| crystal | space group | case | functional | (2+/+) defect level above the top of the valence band [eV] | (2+/+) defect level below the bottom of the conduction band [eV] | (+/0) defect level above the top of the valence band [eV] | (+/0) defect level below the bottom of the conduction band [eV] | (0/-) defect level above the top of the valence band [eV] | (0/-) defect level below the bottom of the conduction band [eV] |
|---|---|---|---|---|---|---|---|---|---|
| Ca2O7V2 | #12 | nickel-for-vanadium substitution | HSE06 | 0.92 | 3.86 | 1.63 | 3.15 | 1.88 | 2.90 |